Calculated properties

compound, system, theory, remark, mean length of the stretching bonds [Å]
"β-Si3N4(0001) (NH2: 6.0 nm⁻², NH: 6.0 nm⁻²)", "band of the symmetric N-C stretch of CH3 bonded to N (mixed with the rock of CH3 bonded to N; 2 modes per cell) at the reacting site after the step N-H* + SiMe2(NMe2)2 → N-SiMe(NMe2)2* + CH4, in-plane cell area of 1.5 nm²", rev-vdW-DF2, the product may have lower forms, 1.454